DFT results

BEEF-vdW gives the (100) surface of W₂Mo₈Cr (C2/m) (d_slab = 22.9 Å) a work function Φ of 4.46 eV. r2SCAN-L predicts that W incorporated on the Ta sublattice (W(Ta)) in a sheet of PtTa₂Se₆ (1 in every 6 substituted) (remark: doubtful) has a work function Φ of 4.90 eV. r2SCAN+SOC predicts that a neutral Pt-on-vanadium antisite (Pt(V)) in V₂Pt₃ (I4/mmm) (25-site supercell, μ_Pt at the Pt-rich limit) (remark: doubtful: it includes the strain energy of another functional's geometry) has a defect formation energy of -0.37 eV. MACE-MPA-0 (machine-learned potential) predicts that TiSnSi₂O₈ (Pmmm) has a compression modulus of 215 GPa. r2SCAN predicts that the (112̄0) surface of NiPt (P3m1) (d_slab = 5.3 Å) has a surface energy per unit area of 2.14 J/m². SOGGA gives the (112̄0) surface of CoNiCu₃ (R3m) (d_slab = 7.4 Å) (remark: doubtful: it includes the strain energy of another functional's geometry) a surface energy per unit area of 2.41 J/m². HSE06 predicts that Br incorporated on the O sublattice (Br(O)) (next to 3 V) in CaV₂O₅ (P2₁/m) (1 in every 20 substituted) has a lattice parameter a of 3.557 Å, a unit cell dimension b of 11.74 Å, a unit cell dimension c of 5.196 Å, a ⟨d_NN⟩ (dopant site, 3-fold coordination) of 2.570 Å and a per-atom volume change ΔV/V_0 of 7.263 %. PBEsol gives Y₂Pt₆Si (R3̄m) a DOS within ~0.2 eV of E_F of 0.343 states/eV per atom, a shear modulus (VRH average) of 66.25 GPa, a Young's modulus E in the Hill approximation of 178.2 GPa, an elastic tensor component C11 of 299.9 GPa, an elastic tensor component C12 of 125.8 GPa and an elastic tensor component C13 of 150.1 GPa. PBEsol gives AuAl (P-31m) a DOS within ~0.4 eV of E_F of 0.209 states/eV per atom. HSE12 gives the (110) surface of FeCu₈ (I4/mmm) (d_slab = 10.7 Å) (remark: not the ground state; doubtful: it includes the strain energy of another functional's geometry) a surface energy per unit area of 1.29 J/m². r2SCAN predicts that a (110)-oriented film of Fe₂Ge (ca. 11 Å thick) has a work function Φ of 4.55 eV. PBEsol predicts that a neutral vacancy on the Pt sublattice (V(Pt)) in Pt₂CuZn (P4/mmm) (32-atom host supercell, chemical potentials taken from the elemental phases) has a defect formation energy of 1.72 eV. r2SCAN predicts that Be incorporated on the Si sublattice (Be(Si)) (site 1 of 2) in kyanite (Al₂SiO₅) (1 in every 4 substituted) has a cell spin magnetic moment of 2 μB and a maximum local spin moment of 0.506 μB. r2SCAN+rVV10 gives F substituting for O (site 3 of 6) in CuI2O6 (P21) (1 in 24) a cell spin magnetic moment of 3 μB and a maximum local spin moment of 0.621 μB. r2SCAN+rVV10 gives a neutral O vacancy in Ti5Si3O (P63/mcm) (36-atom cell) a DOS within ~0.4 eV of E_F of 0.530 states/eV per atom. r2SCAN+SOC gives Bi incorporated on the Re sublattice (Bi(Re)) in a sheet of ZrReS₄ (1 in every 6 substituted) a conduction band minimum below the vacuum level of 5.81 eV. HSE06+D3 predicts that Hf2S3Se (Pm) has a lattice parameter a of 8.790 Å, a unit cell dimension b of 3.646 Å, a unit cell dimension c of 8.797 Å, a density of 6.271 g/cm^3, an average nearest-neighbor distance of 2.546 Å and a lattice angle β of the conventional cell of 91.75 degrees. HSE06 predicts that Pb substituting for Ge in α-cristobalite GeO2 (P41212) (1 in 8) has a lattice parameter a of 5.149 Å, a unit cell dimension c of 7.407 Å, a ⟨d_NN⟩ (dopant site, 4-fold coordination) of 2.028 Å and a per-atom volume change ΔV/V_0 of 4.847 %. PBEsol predicts that Zr₆AlGa₂N₃ (C2/m) has a mean atomic volume of 15.8 Å³ per atom. LDA gives Ti₄Bi₃Sb (R3) (remark: doubtful: it includes the strain energy of another functional's geometry) an E_form of -0.28 eV atom⁻¹. r2SCAN predicts that MgZnSi₂P₄ (I4̄) has an elastic tensor component C44 of 63.01 GPa, a Poisson's ratio from the Hill-averaged bulk and shear moduli of 0.269, a polycrystalline longitudinal sound velocity of 7.260 km s⁻¹, a v_t (polycrystal) of 4.080 km s⁻¹ and a Debye temperature Θ_D from the average sound velocity of 498.6 K. PBEsol gives the (11-20) surface of La2RhAs2 (P63/mmc) (4.2 Å film) a surface energy per unit area of 1.08 J/m². HSEsol predicts that a (001) film of Ir2RhAl8 (about 11 Å thick (on the ordered crystal's own axes), with Ga for the outermost Al) has a DOS within ~0.2 eV of E_F of 0.169 states/eV per atom. PET-OMat-S (machine-learned potential) gives Cd incorporated on the Pd sublattice (Cd(Pd)) in L12 TiPd₃ (1 in every 24 substituted) a ΔE_sub of 1.24 eV.